According to ωB97M-V/SMD//B3LYP-D4 with no outer waters, the aqueous [WF₆]⁻ ion (octahedral structure, 2S + 1 = 2) has a lowest W–F bond order (Wiberg) of 0.66 and a maximum W–F bond order (Wiberg) of 0.70.